formula & space group & theory & main peak of electron energy loss by TDDFT [eV] \\
\hline
rubidium ruthenate(VI) & Pnma & time-dependent r2SCAN & 26.4 \\
Ca2 Ga1 N1 & Cmcm & time-dependent r2SCAN & 12.4 \\